First-principles data

crystal & case & functional & remark & lattice constant (fixed at the monolayer value) [Å] & interlayer binding energy per unit area per interface [meV Å⁻²] & electrostatic potential difference (vacuum above minus vacuum below) [mV] & 2D polarization P$_z$ (+z upward, normal to the layers) [pC/m] \\
\hline
a 4-layer stack of WSe2 in AbA BcB AbA BaB stacking & sites lettered from the bottom, anions in capitals & optB86b-vdW & not checked against measurements & 3.297 & 25.00 & 0.0 & 0.000 \\